Relaxed structures from a DFT study of C on O's site next to Sc on Zr's site in ZrO2 (P21/c)

They can include metastable forms and reference structures, such as a clean host or a free molecule. Learned potentials proposed many of the starting structures, and made any amorphous part.

A periodic cell (CO95ScZr47, charge +1, net moment 2 μB), relaxed in HSE06:
144
Lattice="-4.2653 -10.3944 -5.2491 4.2653 -10.3944 5.2491 -11.1837 5.1972 5.2491" pbc="T T T"
Zr -3.394 -10.201 -3.74
O -4.965 -9.077 -2.75
O -4.589 -11.733 -2.508
O -4.48 -6.532 -2.499
O -7.725 -9.571 -1.944
O -2.548 -4.171 -1.86
O -2.558 -14.68 -1.842
O -2.631 -9.501 -1.849
Zr -5.983 -10.554 -1.456
Zr -6.067 -5.427 -1.534
Zr -3.802 -13.224 -1.101
Zr -8.941 -8.04 -1.117
Zr -3.787 -7.996 -1.102
O -7.214 -12.083 -0.88
O -2.103 -17.267 -0.767
O -2.122 -12.081 -0.775
O -12.403 -6.888 -0.785
O -7.251 -6.921 -0.8
O -2.113 -6.866 -0.773
O -0.218 -19.503 -0.11
O -5.377 -14.313 -0.12
O -0.218 -14.314 -0.117
O -10.516 -9.136 -0.131
O -5.364 -9.127 -0.116
O -0.233 -9.134 -0.117
O -0.2 -3.96 -0.119
O -10.549 -3.94 -0.117
O -5.382 -3.926 -0.133
C -2.472 -1.055 -0.104
O -4.914 -11.642 0.136
O -10.06 -6.484 0.115
O -4.933 -6.457 0.126
O -8.16 -8.743 0.724
O -3.013 -3.514 0.741
O -3.044 -13.899 0.778
O -3.041 -8.694 0.78
O -13.348 -3.514 0.793
O -8.209 -3.529 0.766
Zr -1.352 -17.961 1.099
Zr -6.484 -12.771 1.087
Zr -1.345 -12.776 1.103
Zr -11.642 -7.582 1.099
Zr -6.497 -7.564 1.107
Zr -1.332 -7.586 1.107
Sc -1.184 -2.603 1.137
Zr -11.651 -2.377 1.112
Zr -6.542 -2.389 1.111
O -2.532 -0.901 1.193
Zr -4.257 -15.369 1.525
Zr 0.906 -15.353 1.527
Zr -9.394 -10.177 1.516
Zr -4.241 -10.166 1.543
Zr -9.417 -4.987 1.524
Zr -4.221 -4.965 1.522
Zr 0.942 -5.015 1.533
Zr -4.382 0.281 1.464
Zr 0.899 -10.188 1.552
O -2.551 -16.49 1.843
O -7.694 -11.301 1.826
O -2.553 -11.301 1.848
O -12.883 -6.124 1.844
O -2.54 -6.108 1.848
O -7.725 -6.136 1.858
O -7.713 -0.91 1.854
O -0.675 -14.271 2.51
O -5.828 -14.249 2.497
O -10.959 -9.065 2.497
O -0.661 -9.088 2.504
O -5.82 -9.049 2.5
O -10.981 -3.868 2.509
O -5.81 -3.855 2.496
O -0.606 -3.936 2.545
O -5.842 1.352 2.496
O -5.365 -16.926 2.744
O -10.496 -11.735 2.744
O -5.373 -11.72 2.747
O -0.207 -6.556 2.744
O -10.536 -6.527 2.748
O -5.356 -1.311 2.735
O -0.229 -11.741 2.781
O -5.374 -6.518 2.75
O -10.523 -1.334 2.752
O 1.728 -9.397 3.343
O -8.633 -14.676 3.4
O -3.499 -14.697 3.408
O -3.494 -9.482 3.412
O -8.61 -9.449 3.371
O -8.62 -4.269 3.368
O -3.47 -4.284 3.392
O -8.634 0.9 3.408
Zr -6.93 -15.811 3.729
Zr -12.06 -10.614 3.732
Zr -6.933 -10.604 3.719
Zr -1.817 -10.628 3.724
Zr -12.102 -5.418 3.727
Zr -6.935 -5.406 3.724
Zr -1.774 -5.419 3.723
Zr -12.074 -0.217 3.727
Zr -6.95 -0.229 3.736
Zr -4.716 -13.216 4.145
Zr 0.476 -8.007 4.141
Zr -4.677 -2.802 4.127
Zr -9.833 2.388 4.147
Zr -9.819 -13.197 4.163
Zr 0.397 -13.242 4.185
Zr -9.838 -8.009 4.152
Zr -4.705 -8.002 4.152
Zr -9.848 -2.839 4.15
O -8.147 -12.065 4.483
O -3.036 -12.097 4.46
O -3.008 -6.878 4.469
O -8.184 -6.817 4.537
O -8.154 -1.693 4.483
O -6.269 -9.122 5.126
O -1.142 -9.112 5.116
O -6.245 -3.929 5.12
O -10.99 3.906 5.309
O -5.816 -11.66 5.377
O -0.775 -11.651 5.386
O -10.952 -11.645 5.379
O -10.967 -6.466 5.386
O -5.818 -6.46 5.37
O -0.668 -6.447 5.363
O -10.947 -1.288 5.376
O -5.806 -1.273 5.363
O -9.048 -8.739 5.991
O -3.937 -8.69 6.036
O 1.178 -8.663 6.033
O -9.033 -3.591 5.99
O -3.918 -3.478 6.008
O -9.068 1.683 6.027
Zr -2.249 -7.544 6.337
Zr -7.368 -2.394 6.336
Zr -7.381 -7.577 6.361
Zr -5.14 -10.17 6.773
Zr -5.115 -4.967 6.757
O -8.601 -11.302 7.12
O -3.428 -6.076 7.084
O -8.572 -0.944 7.107
O -8.677 -6.263 7.302
O -6.698 -9.055 7.756
O -6.703 -3.876 7.755
O -6.228 -6.515 7.968
Zr -7.745 -5.351 8.953

A periodic cell (CO95ScZr47, charge -3), relaxed in HSE06:
144
Lattice="-4.2653 -10.3944 -5.2491 4.2653 -10.3944 5.2491 -11.1837 5.1972 5.2491" pbc="T T T"
Zr -3.412 -10.214 -3.775
O -4.967 -9.052 -2.733
O -4.477 -6.533 -2.508
O -4.497 -11.714 -2.435
O -2.593 -14.679 -1.835
O -7.772 -9.492 -1.822
O -2.596 -9.492 -1.78
O -2.609 -4.302 -1.847
Zr -6.056 -10.615 -1.528
Zr -6.05 -5.417 -1.531
Zr -3.82 -13.212 -1.105
Zr -8.969 -8.014 -1.096
Zr -3.793 -8.024 -1.107
O -2.125 -17.256 -0.772
O -7.267 -12.088 -0.772
O -2.107 -12.099 -0.783
O -12.325 -6.928 -0.813
O -7.246 -6.906 -0.795
O -2.095 -6.892 -0.781
O -0.272 -19.392 -0.139
O -5.389 -14.319 -0.118
O -0.242 -14.307 -0.126
O -10.505 -9.144 -0.123
O -5.376 -9.126 -0.116
O -0.222 -9.134 -0.111
O -0.266 -4.011 -0.089
O -10.534 -3.942 -0.118
O -5.427 -3.934 -0.125
O -4.937 -11.658 0.148
O -10.032 -6.464 0.132
O -4.918 -6.453 0.111
O -3.058 -13.885 0.797
O -8.187 -8.693 0.794
O -3.062 -8.675 0.812
O -13.334 -3.498 0.76
O -8.212 -3.493 0.796
O -3.081 -3.528 0.756
Zr -1.266 -2.327 1.034
Zr -1.329 -17.972 1.097
Zr -6.505 -12.773 1.107
Zr -1.343 -12.771 1.097
Zr -11.677 -7.576 1.076
Zr -6.482 -7.573 1.089
Zr -1.333 -7.575 1.099
Zr -11.659 -2.38 1.1
Zr -6.498 -2.38 1.101
Zr -4.255 -15.368 1.53
Zr 0.906 -15.363 1.524
Zr -9.405 -10.171 1.526
Zr -4.256 -10.172 1.525
Zr -9.411 -4.986 1.53
Zr -4.24 -4.961 1.51
Zr 0.902 -4.952 1.502
Zr -4.24 0.21 1.534
Zr 0.92 -10.185 1.557
O -2.549 -16.472 1.839
O -7.695 -11.286 1.843
O -2.56 -11.29 1.83
O -12.807 -6.081 1.849
O -7.684 -6.088 1.823
O -2.54 -6.092 1.836
O -7.699 -0.905 1.818
O -2.575 -0.892 1.868
O -0.682 -14.264 2.495
O -5.812 -14.243 2.503
O -10.96 -9.059 2.504
O -5.823 -9.058 2.5
O -0.695 -9.067 2.501
O -10.969 -3.862 2.51
O -5.822 -3.863 2.503
O -0.647 -3.866 2.526
O -5.826 1.34 2.498
O -5.355 -16.926 2.745
O -0.25 -11.732 2.741
O -5.363 -6.541 2.728
O -0.218 -6.541 2.745
O -10.507 -11.719 2.752
O -5.371 -11.721 2.761
O -10.491 -6.527 2.756
O -10.515 -1.345 2.753
O -5.376 -1.336 2.75
O -8.619 -14.685 3.39
O -3.502 -14.699 3.426
O -8.634 -9.487 3.411
O -3.501 -9.509 3.419
O 1.638 -9.477 3.417
O -8.635 -4.307 3.412
O -3.492 -4.297 3.414
O -8.646 0.855 3.393
Zr -6.947 -15.833 3.729
Zr -12.087 -10.61 3.724
Zr -6.933 -10.61 3.736
Zr -1.788 -10.615 3.724
Zr -12.094 -5.415 3.723
Zr -6.927 -5.422 3.712
Zr -1.772 -5.405 3.711
Zr -12.057 -0.196 3.733
Zr -6.978 -0.2 3.714
Zr -9.845 -8.008 4.148
Zr -4.69 -8.01 4.143
Zr 0.466 -8.024 4.147
Zr -9.842 -13.225 4.151
Zr -4.707 -13.212 4.16
Zr 0.46 -13.218 4.163
Zr -9.846 -2.826 4.158
Zr -4.698 -2.812 4.154
Sc -9.873 2.443 4.188
O -2.976 -6.905 4.441
O -8.137 -12.08 4.458
O -2.999 -12.102 4.451
O 2.038 -12.039 4.461
O -8.132 -6.895 4.453
O -8.128 -1.725 4.462
O -6.255 -9.124 5.117
O -1.117 -9.127 5.121
O -6.262 -3.944 5.123
O -5.789 -6.463 5.319
C -10.946 3.961 5.334
O -5.815 -11.659 5.378
O -0.69 -11.653 5.377
O -10.954 -11.619 5.367
O -10.96 -6.464 5.375
O -0.666 -6.444 5.373
O -10.927 -1.301 5.377
O -5.808 -1.274 5.387
O -9.086 -8.702 6.022
O -3.931 -8.68 6.031
O -9.064 -3.522 6.035
O -3.936 -3.488 6.032
O -9.028 1.64 6.042
O 1.2 -8.671 6.055
Zr -2.223 -7.575 6.342
Zr -7.361 -7.576 6.356
Zr -7.371 -2.383 6.359
Zr -5.143 -10.15 6.81
Zr -5.147 -5.002 6.774
O -8.591 -11.305 7.082
O -8.613 -6.147 7.093
O -3.402 -6.074 7.055
O -8.581 -0.926 7.101
O -6.757 -9.09 7.721
O -6.681 -3.852 7.747
O -6.226 -6.527 7.872
Zr -7.748 -5.462 9.019

A periodic cell (CO95ScZr47, charge +1, net moment 2 μB), relaxed in DD-r2SCAN (20.6% exact exchange):
144
Lattice="-4.2734 -10.3983 -5.2344 4.2734 -10.3983 5.2344 -11.1317 5.1992 5.2344" pbc="T T T"
Zr -3.397 -10.211 -3.728
O -4.965 -9.079 -2.739
O -4.566 -11.738 -2.506
O -4.467 -6.535 -2.495
O -7.722 -9.586 -1.921
O -2.573 -14.707 -1.816
O -2.644 -9.526 -1.823
O -2.555 -4.18 -1.839
Zr -5.974 -10.56 -1.461
Zr -6.053 -5.424 -1.527
Zr -3.795 -13.225 -1.095
Zr -8.921 -8.037 -1.112
Zr -3.783 -7.996 -1.098
O -7.182 -12.107 -0.892
O -2.085 -17.293 -0.778
O -2.099 -12.109 -0.789
O -12.354 -6.913 -0.8
O -7.215 -6.944 -0.815
O -2.096 -6.887 -0.785
O -0.22 -19.512 -0.104
O -5.368 -14.323 -0.111
O -0.224 -14.322 -0.108
O -10.494 -9.141 -0.123
O -5.356 -9.136 -0.113
O -0.238 -9.139 -0.109
O -0.208 -3.962 -0.111
O -10.526 -3.944 -0.109
O -5.37 -3.929 -0.125
C -2.461 -1.032 -0.073
O -4.892 -11.647 0.128
O -10.023 -6.485 0.11
O -4.909 -6.457 0.121
O -8.148 -8.727 0.74
O -3.047 -13.882 0.798
O -3.045 -8.676 0.798
O -13.319 -3.495 0.81
O -8.199 -3.509 0.782
O -3.009 -3.496 0.755
Zr -1.341 -17.973 1.097
Zr -6.458 -12.781 1.085
Zr -1.335 -12.786 1.104
Zr -11.602 -7.591 1.098
Zr -6.47 -7.574 1.103
Zr -1.323 -7.594 1.106
Sc -1.178 -2.6 1.146
Zr -11.611 -2.382 1.112
Zr -6.518 -2.396 1.111
O -2.51 -0.893 1.233
Zr -4.239 -15.381 1.523
Zr 0.909 -15.364 1.525
Zr -9.362 -10.186 1.513
Zr -4.224 -10.177 1.537
Zr 0.901 -10.197 1.55
Zr -9.385 -4.994 1.52
Zr -4.202 -4.973 1.52
Zr 0.942 -5.021 1.529
Zr -4.361 0.272 1.467
O -2.519 -16.476 1.822
O -7.649 -11.286 1.805
O -2.52 -11.282 1.824
O -12.82 -6.104 1.821
O -7.68 -6.12 1.836
O -2.508 -6.09 1.828
O -7.667 -0.888 1.831
O -5.808 -14.253 2.497
O -0.667 -14.273 2.514
O -10.925 -9.068 2.498
O -5.799 -9.052 2.498
O -0.655 -9.09 2.505
O -10.945 -3.868 2.509
O -5.789 -3.855 2.494
O -0.602 -3.934 2.546
O -5.821 1.351 2.498
O -5.332 -16.936 2.732
O -10.448 -11.741 2.733
O -5.338 -11.727 2.733
O -0.188 -6.559 2.733
O -10.486 -6.532 2.737
O -5.338 -6.523 2.738
O -10.474 -1.335 2.74
O -5.325 -1.315 2.726
O -0.209 -11.745 2.775
O 1.729 -9.411 3.343
O -8.61 -14.704 3.409
O -3.491 -14.726 3.419
O -8.583 -9.47 3.378
O -3.488 -9.51 3.422
O -8.594 -4.289 3.373
O -3.462 -4.309 3.404
O -8.613 0.878 3.42
Zr -6.894 -15.813 3.72
Zr -12.009 -10.614 3.724
Zr -6.895 -10.603 3.709
Zr -1.797 -10.627 3.717
Zr -12.05 -5.416 3.72
Zr -6.897 -5.403 3.713
Zr -1.752 -5.417 3.717
Zr -12.022 -0.212 3.72
Zr -6.915 -0.224 3.728
Zr -4.687 -13.217 4.134
Zr -9.795 -8.008 4.143
Zr -4.675 -8.001 4.141
Zr 0.49 -8.006 4.132
Zr -9.803 -2.837 4.138
Zr -4.648 -2.799 4.117
Zr -9.79 2.392 4.137
Zr -9.775 -13.197 4.152
Zr 0.41 -13.239 4.18
O -2.991 -12.126 4.428
O -2.962 -6.906 4.439
O -8.09 -12.089 4.455
O -8.131 -6.833 4.513
O -8.097 -1.715 4.453
O -6.237 -9.127 5.117
O -1.122 -9.12 5.111
O -6.212 -3.934 5.111
O -0.636 -6.451 5.346
O -5.762 -1.273 5.345
O -10.935 3.906 5.293
O -5.77 -11.663 5.358
O -0.747 -11.657 5.371
O -10.891 -11.649 5.36
O -10.906 -6.468 5.37
O -5.772 -6.461 5.351
O -10.887 -1.288 5.358
O -9.009 -8.729 5.986
O -3.917 -8.672 6.04
O 1.191 -8.657 6.032
O -8.991 -3.582 5.985
O -3.897 -3.459 6.01
O -9.035 1.705 6.031
Zr -7.332 -7.586 6.344
Zr -2.215 -7.555 6.322
Zr -7.32 -2.4 6.32
Zr -5.073 -4.974 6.738
Zr -5.1 -10.179 6.755
O -3.371 -6.057 7.045
O -8.534 -11.288 7.088
O -8.505 -0.926 7.071
O -8.619 -6.263 7.281
O -6.654 -9.056 7.741
O -6.658 -3.876 7.738
O -6.173 -6.519 7.943
Zr -7.687 -5.349 8.932

A periodic cell (CO95ScZr47, charge -3), relaxed in DD-r2SCAN (20.6% exact exchange):
144
Lattice="-4.2734 -10.3983 -5.2344 4.2734 -10.3983 5.2344 -11.1317 5.1992 5.2344" pbc="T T T"
Zr -3.414 -10.224 -3.763
O -4.969 -9.056 -2.72
O -4.465 -6.54 -2.507
O -4.487 -11.722 -2.431
O -2.608 -14.71 -1.81
O -7.773 -9.522 -1.796
O -2.612 -9.522 -1.75
O -2.624 -4.329 -1.822
Zr -6.042 -10.617 -1.522
Zr -6.036 -5.415 -1.526
Zr -3.813 -13.213 -1.101
Zr -8.946 -8.014 -1.093
Zr -3.788 -8.023 -1.104
O -2.105 -17.285 -0.787
O -7.23 -12.117 -0.788
O -2.084 -12.13 -0.8
O -12.274 -6.956 -0.832
O -7.208 -6.935 -0.813
O -2.074 -6.919 -0.799
O -0.274 -19.402 -0.134
O -5.379 -14.328 -0.111
O -0.245 -14.317 -0.119
O -10.48 -9.15 -0.115
O -5.366 -9.133 -0.109
O -0.227 -9.141 -0.104
O -0.269 -4.015 -0.085
O -10.509 -3.947 -0.111
O -5.418 -3.94 -0.118
O -4.913 -11.662 0.142
O -9.994 -6.464 0.125
O -4.894 -6.455 0.104
O -3.062 -13.867 0.817
O -8.176 -8.673 0.814
O -3.067 -8.654 0.832
O -13.306 -3.478 0.778
O -8.202 -3.469 0.816
O -3.084 -3.506 0.773
Zr -1.254 -2.333 1.032
Zr -1.318 -17.985 1.094
Zr -6.478 -12.784 1.105
Zr -1.332 -12.782 1.095
Zr -11.637 -7.585 1.072
Zr -6.456 -7.582 1.086
Zr -1.323 -7.584 1.097
Zr -11.616 -2.388 1.098
Zr -6.473 -2.387 1.099
Zr -4.237 -15.381 1.526
Zr 0.911 -15.375 1.519
Zr -9.372 -10.181 1.522
Zr -4.237 -10.182 1.521
Zr -9.377 -4.994 1.525
Zr -4.22 -4.969 1.505
Zr 0.906 -4.962 1.498
Zr -4.222 0.203 1.531
Zr 0.924 -10.194 1.552
O -2.516 -16.456 1.814
O -7.646 -11.267 1.818
O -2.526 -11.27 1.804
O -12.744 -6.062 1.827
O -7.635 -6.066 1.796
O -2.505 -6.071 1.811
O -7.648 -0.878 1.791
O -2.548 -0.878 1.849
O -0.675 -14.269 2.494
O -5.791 -14.248 2.503
O -10.925 -9.062 2.503
O -5.802 -9.06 2.499
O -0.689 -9.069 2.501
O -10.932 -3.863 2.51
O -5.8 -3.864 2.502
O -0.639 -3.866 2.523
O -5.806 1.341 2.498
O -5.319 -16.936 2.731
O -10.457 -11.728 2.738
O -5.335 -11.729 2.747
O -0.229 -11.74 2.728
O -10.441 -6.534 2.742
O -5.327 -6.547 2.714
O -0.196 -6.547 2.731
O -10.465 -1.349 2.739
O -5.342 -1.34 2.737
O -8.593 -14.712 3.398
O -3.495 -14.732 3.439
O -8.611 -9.517 3.423
O -3.493 -9.539 3.431
O 1.633 -9.503 3.427
O -8.612 -4.334 3.423
O -3.483 -4.324 3.424
O -8.624 0.831 3.405
Zr -6.91 -15.836 3.719
Zr -12.034 -10.61 3.713
Zr -6.895 -10.61 3.726
Zr -1.765 -10.615 3.715
Zr -12.042 -5.415 3.714
Zr -6.889 -5.421 3.702
Zr -1.749 -5.404 3.7
Zr -12.006 -0.193 3.723
Zr -6.94 -0.196 3.705
Zr -9.797 -13.226 4.139
Zr -4.676 -13.214 4.148
Zr -9.8 -8.007 4.136
Zr -4.659 -8.009 4.131
Zr 0.482 -8.024 4.136
Zr -9.801 -2.823 4.145
Zr -4.668 -2.809 4.141
Zr 0.473 -13.22 4.152
Sc -9.825 2.443 4.171
O -8.075 -12.111 4.425
O -2.953 -12.133 4.417
O 2.066 -12.066 4.427
O -8.071 -6.925 4.418
O -2.93 -6.934 4.407
O -8.068 -1.751 4.427
O -6.221 -9.13 5.109
O -1.1 -9.134 5.114
O -6.229 -3.949 5.114
O -10.892 -11.624 5.345
O -5.742 -6.464 5.299
C -10.887 3.964 5.316
O -5.766 -11.662 5.358
O -0.658 -11.657 5.356
O -10.898 -6.466 5.355
O -0.633 -6.446 5.351
O -10.868 -1.3 5.355
O -5.761 -1.272 5.365
O -9.05 -8.683 6.026
O -3.912 -8.66 6.034
O -9.029 -3.501 6.036
O -3.917 -3.466 6.035
O -8.991 1.658 6.042
O 1.206 -8.655 6.058
Zr -7.31 -7.585 6.338
Zr -2.188 -7.584 6.325
Zr -7.321 -2.391 6.34
Zr -5.101 -10.16 6.79
Zr -5.103 -5.009 6.753
O -8.52 -11.287 7.041
O -8.54 -6.126 7.049
O -3.345 -6.053 7.014
O -8.512 -0.907 7.062
O -6.711 -9.09 7.707
O -6.636 -3.854 7.73
O -6.166 -6.536 7.847
Zr -7.686 -5.46 8.992

A periodic cell (CO95ScZr47, charge +1, net moment 2 μB), relaxed in r2SCAN:
144
Lattice="-4.2817 -10.4501 -5.2588 4.2817 -10.4501 5.2588 -11.1779 5.2251 5.2588" pbc="T T T"
Zr -3.406 -10.258 -3.748
O -4.983 -9.124 -2.752
O -4.58 -11.799 -2.517
O -4.477 -6.569 -2.506
O -7.746 -9.636 -1.927
O -2.58 -14.784 -1.819
O -2.652 -9.578 -1.826
O -2.562 -4.206 -1.842
Zr -5.99 -10.616 -1.464
Zr -6.069 -5.454 -1.532
Zr -3.81 -13.295 -1.103
Zr -8.951 -8.082 -1.12
Zr -3.797 -8.041 -1.106
O -7.207 -12.17 -0.899
O -2.091 -17.383 -0.787
O -2.106 -12.173 -0.799
O -12.396 -6.952 -0.81
O -7.238 -6.983 -0.824
O -2.102 -6.925 -0.795
O -0.226 -19.61 -0.106
O -5.391 -14.394 -0.113
O -0.229 -14.394 -0.11
O -10.534 -9.188 -0.125
O -5.378 -9.181 -0.112
O -0.243 -9.186 -0.111
O -10.567 -3.965 -0.111
O -0.212 -3.982 -0.113
O -5.39 -3.947 -0.126
C -2.468 -1.048 -0.088
O -4.905 -11.704 0.131
O -10.054 -6.516 0.112
O -4.923 -6.488 0.124
O -8.179 -8.766 0.749
O -3.06 -13.947 0.808
O -3.057 -8.715 0.808
O -13.369 -3.509 0.819
O -8.23 -3.522 0.793
O -3.019 -3.509 0.769
Zr -1.345 -18.058 1.104
Zr -6.48 -12.84 1.093
Zr -1.338 -12.846 1.112
Zr -11.642 -7.624 1.105
Zr -6.492 -7.605 1.111
Zr -1.327 -7.626 1.114
Sc -1.178 -2.611 1.15
Zr -11.652 -2.39 1.119
Zr -6.54 -2.403 1.119
O -2.517 -0.892 1.219
Zr -4.257 -15.453 1.528
Zr 0.908 -15.435 1.531
Zr -9.399 -10.233 1.518
Zr -4.243 -10.222 1.543
Zr -9.423 -5.015 1.525
Zr -4.221 -4.992 1.526
Zr 0.942 -5.041 1.535
Zr -4.381 0.28 1.471
Zr 0.899 -10.242 1.555
O -2.53 -16.553 1.825
O -7.678 -11.338 1.809
O -2.531 -11.335 1.827
O -12.867 -6.131 1.824
O -7.708 -6.145 1.838
O -2.519 -6.117 1.831
O -7.696 -0.888 1.834
O -5.835 -14.323 2.508
O -0.676 -14.343 2.523
O -10.97 -9.112 2.508
O -5.827 -9.095 2.509
O -0.666 -9.134 2.515
O -10.991 -3.887 2.52
O -5.816 -3.874 2.505
O -5.848 1.359 2.508
O -0.61 -3.954 2.556
O -5.35 -17.021 2.747
O -10.485 -11.801 2.747
O -5.358 -11.786 2.748
O -0.189 -6.593 2.747
O -5.344 -1.322 2.74
O -0.21 -11.804 2.788
O -10.523 -6.565 2.751
O -5.357 -6.556 2.752
O -10.511 -1.344 2.754
O -8.645 -14.781 3.431
O -3.508 -14.803 3.442
O -3.507 -9.561 3.444
O -8.62 -9.523 3.4
O 1.728 -9.463 3.367
O -8.631 -4.316 3.396
O -3.48 -4.334 3.427
O -8.649 0.878 3.441
Zr -6.921 -15.897 3.739
Zr -12.055 -10.672 3.744
Zr -6.923 -10.661 3.729
Zr -1.806 -10.685 3.736
Zr -12.095 -5.448 3.739
Zr -6.924 -5.435 3.732
Zr -1.761 -5.448 3.736
Zr -12.068 -0.219 3.738
Zr -6.942 -0.23 3.748
Zr 0.483 -8.05 4.149
Zr -4.67 -2.816 4.134
Zr -9.818 -13.268 4.169
Zr -4.711 -13.287 4.152
Zr 0.41 -13.306 4.201
Zr -9.837 -8.054 4.159
Zr -4.699 -8.046 4.158
Zr -9.846 -2.856 4.156
Zr -9.832 2.4 4.154
O -3.007 -12.191 4.443
O -8.125 -12.154 4.47
O -8.163 -6.874 4.526
O -2.978 -6.945 4.454
O -8.13 -1.728 4.469
O -6.269 -9.174 5.14
O -1.138 -9.164 5.132
O -6.244 -3.954 5.134
O -10.976 3.926 5.321
O -10.934 -11.706 5.387
O -5.794 -11.721 5.384
O -0.754 -11.712 5.397
O -10.949 -6.499 5.395
O -5.796 -6.492 5.378
O -0.641 -6.481 5.372
O -10.929 -1.293 5.384
O -5.786 -1.278 5.372
O -9.05 -8.768 6.021
O -9.033 -3.594 6.021
O -3.92 -3.472 6.044
O -3.94 -8.711 6.075
O 1.186 -8.695 6.065
O -9.075 1.718 6.065
Zr -7.364 -7.619 6.375
Zr -2.229 -7.587 6.353
Zr -7.352 -2.408 6.352
Zr -5.129 -10.225 6.785
Zr -5.102 -4.994 6.768
O -8.573 -11.341 7.116
O -3.392 -6.082 7.073
O -8.544 -0.926 7.099
O -8.658 -6.288 7.305
O -6.692 -9.101 7.775
O -6.696 -3.894 7.774
O -6.201 -6.554 7.982
Zr -7.725 -5.383 8.975

A periodic cell (CO95ScZr47, charge -3), relaxed in r2SCAN:
144
Lattice="-4.2817 -10.4501 -5.2588 4.2817 -10.4501 5.2588 -11.1779 5.2251 5.2588" pbc="T T T"
Zr -3.423 -10.268 -3.781
O -4.987 -9.101 -2.733
O -4.474 -6.573 -2.518
O -4.496 -11.782 -2.445
O -2.615 -14.787 -1.813
O -7.798 -9.573 -1.799
O -2.62 -9.573 -1.756
O -2.631 -4.354 -1.826
Zr -6.06 -10.674 -1.527
Zr -6.054 -5.447 -1.531
Zr -3.827 -13.284 -1.108
Zr -8.979 -8.058 -1.1
Zr -3.801 -8.067 -1.111
O -2.11 -17.376 -0.797
O -7.254 -12.182 -0.797
O -2.09 -12.193 -0.809
O -12.322 -6.991 -0.839
O -7.233 -6.972 -0.822
O -2.08 -6.957 -0.808
O -0.279 -19.503 -0.134
O -5.401 -14.4 -0.113
O -0.25 -14.39 -0.121
O -10.521 -9.196 -0.117
O -5.389 -9.179 -0.11
O -0.231 -9.187 -0.106
O -10.549 -3.968 -0.113
O -5.44 -3.961 -0.12
O -0.274 -4.032 -0.086
O -4.927 -11.719 0.143
O -10.027 -6.496 0.125
O -4.908 -6.486 0.106
O -3.073 -13.933 0.825
O -8.207 -8.713 0.822
O -3.078 -8.695 0.84
O -13.354 -3.493 0.785
O -8.232 -3.483 0.825
O -3.095 -3.52 0.782
Zr -1.258 -2.342 1.039
Zr -1.322 -18.071 1.102
Zr -6.501 -12.844 1.112
Zr -1.336 -12.841 1.102
Zr -11.677 -7.617 1.079
Zr -6.479 -7.616 1.094
Zr -1.327 -7.617 1.104
Zr -11.657 -2.395 1.104
Zr -6.494 -2.394 1.106
Zr -4.255 -15.453 1.531
Zr 0.91 -15.447 1.524
Zr -9.409 -10.227 1.527
Zr -4.256 -10.228 1.526
Zr -9.415 -5.014 1.53
Zr -4.24 -4.989 1.511
Zr 0.905 -4.982 1.503
Zr -4.241 0.209 1.536
Zr 0.923 -10.24 1.556
O -2.527 -16.534 1.817
O -7.675 -11.32 1.821
O -2.537 -11.323 1.807
O -12.792 -6.089 1.83
O -7.665 -6.093 1.8
O -2.517 -6.099 1.814
O -7.677 -0.879 1.794
O -2.557 -0.878 1.85
O -5.818 -14.319 2.513
O -0.684 -14.339 2.505
O -10.97 -9.107 2.513
O -5.829 -9.105 2.51
O -0.698 -9.113 2.511
O -10.978 -3.882 2.521
O -5.828 -3.883 2.513
O -0.648 -3.885 2.533
O -5.833 1.349 2.509
O -5.338 -17.021 2.744
O -0.229 -11.799 2.741
O -5.346 -6.581 2.729
O -0.196 -6.58 2.745
O -10.494 -11.787 2.752
O -5.354 -11.789 2.76
O -10.479 -6.568 2.755
O -10.502 -1.356 2.752
O -5.361 -1.348 2.751
O -8.629 -14.79 3.419
O -8.647 -9.569 3.444
O 1.634 -9.556 3.448
O -8.648 -4.36 3.444
O -3.5 -4.348 3.444
O -8.66 0.832 3.427
O -3.512 -14.808 3.459
O -3.51 -9.59 3.451
Zr -6.937 -15.92 3.738
Zr -12.08 -10.668 3.733
Zr -6.921 -10.667 3.745
Zr -1.774 -10.673 3.734
Zr -6.917 -5.453 3.721
Zr -12.087 -5.446 3.733
Zr -1.758 -5.435 3.719
Zr -12.05 -0.198 3.742
Zr -6.968 -0.201 3.724
Zr -4.683 -8.054 4.148
Zr -9.838 -13.297 4.156
Zr -4.7 -13.284 4.165
Zr 0.469 -13.29 4.169
Zr -9.842 -8.052 4.153
Zr 0.476 -8.069 4.153
Zr -9.843 -2.842 4.162
Zr -4.692 -2.828 4.159
Sc -9.87 2.454 4.19
O -8.109 -12.175 4.44
O -2.969 -12.197 4.433
O 2.072 -12.13 4.442
O -8.105 -6.963 4.433
O -2.947 -6.971 4.423
O -8.101 -1.764 4.442
O -6.254 -9.177 5.133
O -1.114 -9.181 5.137
O -6.261 -3.97 5.137
O -5.766 -6.496 5.326
C -10.927 3.982 5.341
O -10.934 -11.683 5.371
O -5.79 -11.719 5.384
O -0.663 -11.715 5.382
O -10.94 -6.497 5.38
O -0.639 -6.477 5.377
O -10.91 -1.304 5.38
O -5.785 -1.278 5.391
O -9.091 -8.722 6.059
O -3.933 -8.7 6.067
O 1.202 -8.695 6.091
O -9.07 -3.514 6.07
O -3.939 -3.481 6.069
O -9.034 1.673 6.077
Zr -7.342 -7.619 6.37
Zr -2.202 -7.617 6.356
Zr -7.353 -2.397 6.371
Zr -5.129 -10.205 6.821
Zr -5.132 -5.03 6.783
O -3.367 -6.082 7.043
O -8.558 -11.339 7.069
O -8.579 -6.152 7.077
O -8.55 -0.907 7.089
O -6.747 -9.132 7.745
O -6.673 -3.873 7.766
O -6.195 -6.568 7.888
Zr -7.723 -5.49 9.033
